Calculated properties

| formula | symmetry | system | method | remark | result |
|---|---|---|---|---|---|
| ring opening of adsorbed cyclo[C(C)CHCHC(CC)CHCH] to CHCHC(CC)CHCHCC* on Ru(0001) | - | - | r2SCAN+rVV10//rev-vdW-DF2 | not checked against measurements | energy change of the surface reaction, each species adsorbed on its own 0.55 eV |
| InGaZnO4 | P2/m | Al on Zn's site next to interstitial O, Ga and Zn ordered in rows, charge -1, C1 symmetry, local vibrational mode: the 3rd highest of 5 found about its light atoms, mostly of atoms other than the defect's O and Al | r2SCAN | its lab check passed, but had no case like this; further local modes may be missing | harmonic ¹⁶O → ¹⁸O isotope shift for the defect O atom -1.4 cm⁻¹ |
| gas-phase dissociation ZnEt(tBu) → Zn(tBu) + C2H5 | - | - | r2SCAN-D4//ωB97X-D3(BJ) | not checked against measurements | 0 K bond dissociation energy 2.41 eV |
| amorphous Ga-Zn-O with Ga:Zn = 5:1 | - | H atom (neighbours Ga at 1.56 Å (which has 3 O), Zn at 1.98 Å (4 O), Zn at 2.03 Å (4 O); nearest O at 2.36 and 2.45 Å) at an O vacancy holding one H (charge 0; as H on metal; the missing O was bonded to 2 Ga and 2 Zn; nearest metals Zn at 1.8 Å, Ga at 1.9 Å, Zn at 2.2 Å, Ga at 2.3 Å and Ga at 3.2 Å) | r2SCAN | not checked against measurements; a learned potential made the glass; this form is never the stable one in HSE06 | isotropic hyperfine coupling a_iso(¹H) 12 MHz; principal hyperfine parameter Aii of ¹H (smallest in magnitude) 10.7 MHz; principal hyperfine parameter Aii of ¹H (second largest in magnitude) 11.3 MHz; principal ¹H hyperfine coupling constant of greatest magnitude 13.9 MHz |
| gas-phase dissociative ionization e⁻ + AsHMe → AsMe⁺ + H + 2 e⁻ | - | - | B2GP-PLYP-D3(BJ)//ωB97X-D3(BJ) | not checked against measurements | Eth (thermochemical, 0 K) 11.35 eV |
| Ta2N | P-31m | W on Ta's site, rich limits set by the pure elements or spontaneous vacancies, ignoring other compounds | PBEsol on r2SCAN geometries | not checked against measurements | solution energy of W under Ta-rich conditions, relative to bulk W 1.27 eV; solution energy of W under N-rich conditions, relative to bulk W -0.31 eV |
| free-standing ZrO2 slab (parent phase: non-polar orthorhombic Pbcn, orientation: (111), cation layers: 5) | - | top and bottom surfaces each with 2 H2O added per 48 Å², Miller indices of the 5.0 × 5.6 × 5.2 Å cell | r2SCAN+rVV10 | not checked against measurements; the Pbcn crystal isn't quite a minimum; it may have no barrier to the lower form; only metastable | percentage change from bulk in the separation of cation layers 1 and 2 (labelled from the surface inwards, mean of upper and lower faces) 1.3 %; percentage change from bulk in the separation of cation layers 2 and 3 (labelled from the surface inwards, mean of upper and lower faces) 0.9 % |
| anatase titania | No. 141 | iron-on-titanium substitution, charge +1, spin 3/2, about D2d symmetry, nucleus: Ti with 6 O at 1.88 to 2.01 Å, 3.04 Å from the atom with the most spin, mean of 4 alike | PBEsol on HSE06 geometries | hardly checked against measurements for such a metal; a lower, rearranged state exists | isotropic hyperfine parameter a for ⁴⁷Ti -1.20 MHz; ⁴⁷Ti anisotropic hyperfine coupling b (A∥ = a + 2b) -0.26 MHz |
| the product complex of the gas-phase reaction Ru(C2H5)Cp(CO)2 + Si(NH2)4 → Ru(NH2)Cp(CO)2 + Si(NH2)3(CH2CH3) | - | singlet; second reactant: a molecular model of an amino group; surface modeled: silicon nitride | ωB97M-V//ωB97X-D3(BJ) | not checked against measurements | ΔH_298 with respect to the isolated reactants 64.9 kJ/mol |
| Ru/Pt(100) (single adatom) | - | - | r2SCAN+rVV10 | - | nearest-neighbor Pt distance at the saddle point of the minimum-barrier hop 2.38 Å; height above the topmost atom of the clean surface at the saddle point of the lowest-barrier hop 1.83 Å; atoms-in-molecules (AIM) charge at the saddle point of the minimum-barrier hop 0.53 e; magnitude of the adatom's Hirshfeld spin moment at the transition state of the lowest-barrier hop 2.90 μB |
| C6H6 on Mo(321) | - | supercell area of 1.11 nm² | rev-vdW-DF2 | - | work function Φ at 3.6 nm⁻² 3.36 eV; average Bader charge per adsorbate at a coverage of 3.6 nm⁻² -1.07 e |
| CHCCHCHCHC* decomposition to CHCCH* + CHCHC* on an Si-terminated IrSi(011) slab with axes labelled so that b < a < c | - | - | harmonic transition-state theory on optB88-vdW//rev-vdW-DF2 | the same calculation in rev-vdW-DF2 missed its lab check on barriers | log10 of the forward rate coefficient in s⁻¹ at 200 °C -0.2; log10 of the forward rate coefficient in s⁻¹ at 300 °C 2.1; log10 of the forward rate coefficient in s⁻¹ at 400 °C 3.7; log10 of the backward rate constant in site⁻¹ s⁻¹ at 300 °C and unit coverages 4.0 |